Computed values

Crystal, Space group, Theory, Remark, Enthalpy of formation [eV per atom]
SnSeTe, #12, BEEF-vdW, doubtful: it relaxed to a cell whose proportions differ from the given one's by over 8%, -0.19
InGa3AlN5, Imm2, r2SCAN+D4, -, -0.75
Mo2Nb2Se5Te3, #156, optB88-vdW, doubtful: it includes the strain energy of another functional's geometry, -0.56
TiNa2Cs2Te4, #21, PET-MAD-S 1.6+D3(BJ) (machine-learned potential), -, -1.14
InZnMg, #189, LDA, -, -0.07
SnTa5, #65, PBEsol, -, -0.04
Al3In4Sb6As, #160, PBEsol, -, -0.08
Au2ScLuO6, #10, SevenNet-0 (machine-learned potential), -, -1.85